Simulation summary

When Mn₆Te₅S in R32 is calculated with PBEsol (remark: not the ground state), the polycrystalline transverse sound velocity is 2.030 km/s and the Debye temperature Θ_D from the average sound velocity is 247.9 K. We ran r²SCAN+D3(BJ) on Hf₂SnS₄Se₂ in P3m1 (under an applied pressure of 1 GPa) and found that its direction-averaged hole mass m_h (harmonic mean) is 0.343 mₑ. When Sn₃Sc₆Te₁₁Se in Cm is calculated with rev-vdW-DF2 (remark: doubtful), the CBM effective mass is 1.21 mₑ. When TaNb2MoCo8 in P3m1 is calculated with r2SCAN, the polycrystalline transverse sound velocity is 2.601 km/s and the Debye temperature Θ_D from the average sound velocity is 372.3 K. We ran SevenNet-l3i5 (machine-learned potential) on Zr3CrIn2C2 in P3m1 and found that its bulk modulus B_0 is 116 GPa. When BaAg₂AlSe₄ in I4̄2m is calculated with HSE06, the calculated electronic band gap is 0.00 eV. We ran PET-OMat-S (machine-learned potential) on Pt₃Ni₄Cu in I4/mmm and found that its lowest q = 0 optical phonon frequency ν_opt (minus sign if imaginary) is 86.48 cm-1. When Cr₂S₂ClI in Pmm2 is calculated with LDA, the total magnetic moment per atom is 1.00 μB/atom. When Ta₂Al₃ in Cmcm is calculated with PBEsol, the mean atomic volume is 16.1 Å³/atom. We ran r²SCAN-L on Ba₂Pt₃CuSn₄ in P4̄m2 (+1.5% strain applied along the [001] axis) and found that its average DOS within approximately ±0.2 eV of the Fermi level is 0.512 states/eV per atom. When MgCd₂HgTe₄ in P3m1 is calculated with r2SCAN, the ΔE_f is -0.59 eV/atom. When In₆PAs₂Sb₃ in P1 is calculated with PBEsol (remark: doubtful: it relaxed to a cell whose proportions differ from the given one's by over 8%), the ΔE_f is -0.10 eV/atom. When Sr₂NiPtO₆ in P3̄m1 (same cell size and shape as Ba₂NiPtO₆) is calculated with r2SCAN, the CBM effective mass is 1.41 mₑ. We ran rev-vdW-DF2 on Ni₃Tl₂Se₂ in R3̄m and found that its mean atomic volume is 18.3 Å³/atom. When Co4Ni5Pt in Amm2 (+1.8% shear strain between [100] and [001]) is calculated with PBEsol, the mean nearest-neighbour distance is 2.441 Å, the shortest Pt–neighbor distance in the first coordination shell is 2.480 Å and the largest Pt–ligand distance in the first coordination shell is 2.603 Å. We ran PBEsol on Pb₂Sc₂O₅ in C2/m and found that its mean atomic volume is 15.3 Å³/atom. We ran AM05 on Ir₃RuO₈ in Immm and found that its average DOS within approximately ±0.4 eV of the Fermi level is 0.477 states/eV per atom. When VSb₃Se₈ in R3̄m is calculated with r²SCAN+D3(BJ), the average DOS within approximately ±0.4 eV of the Fermi level is 0.308 states/eV per atom, the electron spin polarization in an energy window around E_F is 11.67 % and the highest spin magnetic moment among all atomic sites is 1.825 Bohr magnetons. We ran mBEEF on W2Mo2CrC5 in Pm (Amm2 order with 0% unlike pairs) and found that its average DOS within approximately ±0.4 eV of the Fermi level is 0.226 states/eV per atom. We ran r2SCAN on Sb₃S₄ in P6₃/m and found that its ΔE_f is -0.07 eV/atom. When C₄H₈N₃O₄As in P1 (under an applied pressure of 2 GPa) is calculated with HSE06+D3(BJ), the calculated direct band gap is 4.499 eV and the direction-averaged hole mass m_h (harmonic mean) is 4.128 mₑ. When Bi₂Si₃O₉ in P6₃/m is calculated with SCAN, the CBM effective mass is 0.85 mₑ. When WInO4 in P-3m1 is calculated with r²SCANh, the calculated electronic band gap is 5.14 eV. When In₃GaAs₃P in P4/mmm (-1.2% (001) biaxial strain) is calculated with MACE-MPA-0 (machine-learned potential), the E_strain is 3.022 meV/atom and the mean in-plane stress (negative in compression) is -1.903 GPa. We ran r2SCAN on Fe₂Si in P3̄m1 (-1% (0001) biaxial strain) and found that its total magnetic moment per atom is 0.68 μB/atom. When Ti₂Cu₃ in I4/mmm is calculated with LDA, the average DOS within approximately ±0.2 eV of the Fermi level is 1.064 states/eV per atom and the highest spin magnetic moment among all atomic sites is 0.000 Bohr magnetons. When Sc4NO3 in Pm-3m is calculated with GAM, the Poisson's ratio ν_H in the Hill approximation is 0.232, the aggregate compressional wave velocity V_P is 8.564 km/s, the polycrystalline transverse sound velocity is 5.061 km/s and the Debye temperature Θ_D from the average sound velocity is 739.2 K. We ran EV93 on Co₄Cu₅Ni in P2/m (-0.8% strain applied along the [100] axis) and found that its average DOS within approximately ±0.2 eV of the Fermi level is 0.941 states/eV per atom, its electron spin polarization in an energy window around E_F is -64.19 % and its highest spin magnetic moment among all atomic sites is 1.767 Bohr magnetons. We ran PBEsol on Mn₂Co₃Si in Cmmm and found that its ΔE_f is -0.26 eV/atom. When NbPtIn in P6̄2m is calculated with MACE-MPA-0 (machine-learned potential), the lowest q = 0 optical phonon frequency ν_opt (minus sign if imaginary) is 45.05 cm-1. When PbMg₂ZnTe₄ in Pmm2 is calculated with AM05, the CBM effective mass is 0.51 mₑ. When CaOsPtSi₂ in I4̄m2 is calculated with r2SCAN, the reflectance at 589 nm is 49.58 %, the n at 589 nm is 3.145, the extinction coefficient at 589 nm is 2.787, the n at 193 nm is 1.929 and the extinction coefficient at 193 nm is 1.742.